First-principles data

- gas-phase reaction between BBr3 and SiCl2 yielding the insertion product BBr2SiBrCl2: ωB97X-D3(BJ) B-Br distance (broken bond, in the product) 3.35 Å, B-Br Mayer bond order (broken bond, in the product) 0.04, B-Si distance (new bond in the product) 2.00 Å, B-Si Mayer bond order (new bond in the product) 0.91, Si-Br distance (new bond in the product) 2.20 Å, Si-Br Mayer bond order (new bond in the product) 1.20
- Ti-doped monoclinic Hf0.5Zr0.5O2 (P21/c) with 12.5% of cation sites substituted, zero pressure, one Hf14Zr14Ti4O64 SQS: HSE06 hybrid DFT mean static permittivity (at fixed strain) 20.8, lowest principal static permittivity (at fixed strain) 16.4, middle principal static permittivity (at fixed strain) 21.8, highest principal static permittivity (at fixed strain) 24.1
- orthorhombic tungsten osmium boride W2OsB2 [Pnnm, No. 58], DFT-r2SCAN optimised structure, c0 < a0 < b0: r²SCAN + spin-orbit coupling mean Fermi velocity 3.47 ×10⁵ m/s
- Ti-doped monoclinic ZrO2 (P21/c) with 6.25% of cation sites substituted, εxx = εyy = -2% referred to the polar phase's (111) plane, this phase's own lowest-energy orientation, one SQS realization, Zr30Ti2O64: r²SCAN+rVV10 (remark: not checked against measurements; the monoclinic phase is strongly distorted) energy relative to the polar Pca21 film -4.7 meV per formula unit
- B4 zinc oxide, Vac_O–Cu_Zn, charge +2, spin 1/2, about Cs symmetry, nucleus: Zn with 4 O at 1.96 to 2.02 Å, 3.09 Å from the atom with the most spin, mean of 2 alike: PBEsol on HSE06 geometries (remark: the isotropic part lacks core polarization) isotropic ⁶⁷Zn hyperfine coupling a -2.42 MHz, axial ⁶⁷Zn hyperfine coupling b (A∥ = a + 2b) -0.59 MHz
- reactant complex of the gas-phase reaction HfCpCl3 + Si(NH2)4 → Hf(NHSi(NH2)3)Cl3 + CpH, singlet; second reactant: a molecular model of an amino group; surface modeled: silicon nitride: r²SCAN-D4//ωB97X-D3(BJ) (remark: not checked against measurements) enthalpy at 298 K relative to the separated reactants -115.8 kJ/mol
- the aqueous reaction CH3C(O)OOH + SiH3F → CH3COOH + SiH2F(OH), undissociated molecules at 1 mol/L in pure water, no explicit solvent: ωB97M-V/C-PCM//B3LYP-D4 (remark: checked against only a few measurements) Gibbs energy of reaction at 25 °C -442.3 kJ/mol
- diffusion of the pair of substitutional Cl and a vacancy on Ni sites in bulk CsCl-type NiAl: r2SCAN meta-GGA (remark: not checked against measurements) migration barrier 3.03 eV
- CH3C(CH)C(CH2)CH3* → CH3C(CH)C(CH)CH3* + H* on Ru(10-11): RPBE//rev-vdW-DF2 activation barrier from the adsorbed reactant 0.28 eV
- amorphous multicomponent oxide with In, Ga and Zn cations in a mole ratio of 3:1:1, Ga atom (bonded to 4 O; 3.78 Å from the defect) at interstitial H (charge -1; as a hydroxyl; nearest metals Ga at 2.5 Å, In at 2.7 Å, In at 3.0 Å, In at 3.0 Å and In at 3.3 Å): r2SCAN meta-GGA (remark: such values missed their lab check; a learned potential made the glass; it may ionize in a larger cell; metals trap two of the electrons, and in HSE06 such forms are almost never as stable as charge +1; includes a lasting rearrangement of the glass; the sign means little, as η is near 1) quadrupole coupling C_Q of ⁷¹Ga -23.6 MHz, field-gradient asymmetry η 0.94
- alpha-germanium, As_Ge defect, most stable configuration of each charge state: DD-r²SCAN isotropic principal value of the elastic dipole (positive if it expands the crystal) (charge +1, Fermi level at the valence band top) 1.2 eV
- wurtzite AlN [P63mc], Re on Al's site: r²SCAN with HSE06 band edges (remark: spin-orbit coupling matters here, and is left out; less sure for a partly filled d or f shell; a charge may not be stable; an unsure finite-size correction; the host's gap may be too narrow) transition level above valence band (+4/+3) 0.21 eV, transition level below conduction band (+4/+3) 5.39 eV